At the r2SCAN level, As incorporated on the Se sublattice (As_Se) (next to 1 Ca, 4 Mg and 1 Mn) in MnMg2CaSe4 in Fmmm (substitution level 1/16) shows a net spin moment of the cell of 1 μB and a largest spin moment on one atom of 4.477 μB.